1. half-Heusler TiCoSn: LDA net spin moment 0.00 μB per atom; vs measured: saturation moment per atom = 0.119 μB (C1_b half-Heusler)
2. chalcopyrite AgFeSe2 (I-42d): MS2 (remark: in its own antiferromagnetic order) net spin moment 0.00 μB per atom